Simulation summary

Within r²SCAN, Ni$_2$Se$_3$ in R-3, No. 148 ((0001) plane strained biaxially by -0.5%) is found to have a DOS near E$_F$ (about ±0.2 eV) of 0.580 states/eV per atom, a strain energy E$_s$ of 0.529 meV atom⁻¹ and an average in-plane stress (tensile positive) of -0.845 GPa.
Mg4Ni3In in P4/mmm was studied in PET-OMat-S (machine-learned potential), where its bulk modulus B equals 74 GPa.